Simulation summary

Compound  Case  Functional  Remark  Nitrogen-14 hyperfine interaction tensor eigenvalue closest to zero [MHz]  ¹⁴N principal hyperfine coupling constant (middle by magnitude) [MHz]  ¹⁴N hyperfine A-tensor eigenvalue with the largest absolute value [MHz]  Part of the ¹⁴N hyperfine constant a_iso due to core-electron spin polarization [MHz]
wurtzite aluminium nitride  complex formed by zirconium replacing aluminum and zirconium replacing aluminum, charge +1, spin 1/2, about Cs symmetry, nucleus: N with 3 Al at 1.87 to 1.89 Å and 1 Zr at 2.09 Å, 2.09 Å from the atom with the most spin, mean of 2 alike  DFT-HSE06  -  5.86  5.99  11.1  -1.30
beta-trisilicon tetranitride  palladium replacing silicon, charge 0, spin 1, about C1 symmetry, nucleus: N with 2 Si at 1.71 to 1.72 Å and 1 Pd at 1.88 Å, 1.88 Å from the atom with the most spin  DFT-HSE06  the ground state is unsure  -0.49  3.90  21.0  -8.21